Computed values

cesium silver lead fluoride CsAgPbF₆ in P312, neutral Li interstitial, relative to the pure elements, supercell of 27 atoms by DFT-PBEsol => ΔE_f -3.2 eV
Al7P3As4 in R3m, neutral Al vacancy (site 1 of 7), 56-atom cell, from the pure elements by DFT (r2SCAN) (remark: doubtful) => ΔE_f 4.5 eV
AuSb₂F₁₂ in P1̄, neutral F monovacancy (site 3 of 6), relative to the pure elements, supercell of 30 atoms by r²SCAN+D3(BJ) (remark: doubtful: a missing or small moment may come from starting with too little spin, or none) => ΔE_f 2.7 eV
Sr-Au-Al-Sn compound Sr₂Au₄AlSn₃ in P4̄m2, neutral Au monovacancy (site 2 of 3), relative to the pure elements, supercell of 30 atoms by WC (remark: doubtful: it includes the strain energy of another functional's geometry) => ΔE_f 0.9 eV
TiSi₇C₈ in Cm, neutral Si monovacancy (site 2 of 7), relative to the pure elements, supercell of 32 atoms by vdW-DF-cx (remark: doubtful: it includes the strain energy of another functional's geometry) => ΔE_f 5.8 eV
Mg-Sc-Ru-Ga compound MgSc₄RuGa₂ in R3̄m, neutral Ga on the Ru site, relative to the pure elements, supercell of 32 atoms by AM05 (remark: doubtful: it includes the strain energy of another functional's geometry) => ΔE_f -0.6 eV
Ta-Nb-W-Co compound Ta₂NbWCo₈ in P3m1, neutral C interstitial, relative to the pure elements, supercell of 36 atoms by DFT-PBEsol => ΔE_f 0.8 eV
TiNb4TaC6 in P1, neutral Nb vacancy (site 1 of 4), 36-atom cell, from the pure elements by MACE-MPA-0 (machine-learned potential) => ΔE_f 4.9 eV